A C atom (in C9H16HfN2; bonded to 2 H, N and Hf) of the adsorbed product of the step O-Hf(C5H5)(NMe2)2* + O → O-Hf(C5H5)(NMe2)(NMeCH2)* + OH (earlier: HfCp(NMe2)3 binds at O-H and loses NMe2 as HNMe2) on hydroxylated monoclinic HfO2(-111), with 2.3 terminal OH and 2.3 bridging OH per nm² (coverage 0.76 per nm²) was studied in PBEsol ΔSCF on r2SCAN+rVV10 geometries (remark: not checked against measurements; the product may have lower forms), where its core-level C 1s binding-energy shift (relative to C bonded to 3 H and N in gaseous HfCp(NMe2)3) equals -1.24 eV.
A C atom (bonded to H, 2 C and Zr; one of 5 alike) of intact adsorbed ZrCp(NMe2)3 on a-Si3N4 surface at coverages of 4.3 nm⁻² for NH2 and 4.3 nm⁻² for NH (at a coverage of 0.86/nm²) was studied in r2SCAN ΔSCF on r2SCAN+rVV10 geometries (remark: not checked against measurements; one small patch, and a learned potential made the glass; the surface is metastable, as it has a lower form; partly dissociated, with a bond stretched by over 18%; a bond of the surface opens), where its core-level C 1s binding-energy shift (relative to C bonded to H, 2 C and Zr in gaseous ZrCp(NMe2)3) equals -0.27 eV.
An O_i-Si_C pair in 4H-SiC (4H polytype, charge -2, on the C site with 4 Si at 1.88 to 1.90 Å, atom: C with 4 Si at 1.80 to 1.95 Å and 1 O at 2.33 Å, 2.3 Å from the defect) was studied in PBEsol ΔSCF on r2SCAN geometries (remark: such values missed their lab check), where its core-level C 1s binding-energy shift (relative to the same site in the perfect crystal) equals -1.43 eV and its core-level C 1s binding-energy shift (relative to the mean over C's sites in the perfect crystal) equals -1.41 eV.
A C atom (in C10H16, which has no bond to the surface; bonded to 3 H and C; one of 5 alike) of reacted Sr(C5Me5)2 (split into C10H15Sr (on O) and C10H16 (with H from the slab, with no bond to the surface)) on α-cristobalite SiO2 (101) with silanol number α_OH = 4.9 nm⁻² (single silanols) (at a coverage of 0.61/nm²) was studied in PBEsol ΔSCF on r2SCAN+rVV10 geometries (remark: not checked against measurements; other products may be lower), where its core-level C 1s binding-energy shift (relative to C bonded to 3 H and C in gaseous Sr(C5Me5)2) equals 0.11 eV.
Within PBEsol ΔSCF on r2SCAN+rVV10 geometries, a C atom (bonded to 3 H and S) of intact adsorbed MeSO3H on bare Co(0001) surface (at a coverage of 1.19/nm²) (remark: not checked against measurements; at best metastable, as a reacted form is lower) is found to have a core-level C 1s binding-energy shift (relative to C bonded to 3 H and S in gaseous MeSO3H, after adding the adsorbate-free surface's work function) of -1.52 eV.
Within r2SCAN ΔSCF on r2SCAN+rVV10 geometries, a C atom (bonded to 2 H, N and C) of intact adsorbed HNEtMe on bare Mo(110) surface (at a coverage of 0.89/nm²) (remark: not checked against measurements) is found to have a core-level C 1s binding-energy shift (relative to C bonded to 2 H, N and C in gaseous HNEtMe, after adding the adsorbate-free surface's work function) of -0.63 eV, an initial-state part of the C 1s shift (relative to C bonded to 2 H, N and C in gaseous HNEtMe, after adding the adsorbate-free surface's work function) of 1.75 eV and a final-state (screening) part of the C 1s shift (relative to C bonded to 2 H, N and C in gaseous HNEtMe, after adding the adsorbate-free surface's work function) of -2.38 eV.
A C atom (bonded to 4 Si at 1.86 to 1.93 Å; 3.7 Å from the defect's centre; 3.8 Å into the 4H-SiC from the interface) at interstitial H (charge -1; 6.8 Å into the 4H-SiC from the interface) in a stack of nitrided SiO2 on 4H-SiC(11-20) was studied in PBEsol ΔSCF on HSE06 geometries (remark: atoms' shifts narrowly missed their lab check; one small model of the interface), where its core-level C 1s binding-energy shift (relative to the same atom without the defect) equals -0.52 eV, its initial-state part of the C 1s shift (relative to the same atom without the defect) equals -0.48 eV and its final-state (screening) part of the C 1s shift (relative to the same atom without the defect) equals -0.04 eV.
Within RPBE ΔSCF on r2SCAN+rVV10 geometries, a C atom (bonded to H and 2 C, and to Cu of the surface; one of 4 alike) of intact adsorbed CpH on bare Cu(111) surface (at a coverage of 1.14/nm²) (remark: not checked against measurements) is found to have a core-level C 1s binding-energy shift (relative to C bonded to H and 2 C in gaseous CpH, a mean over 4 such atoms, after adding the adsorbate-free surface's work function) of -1.46 eV.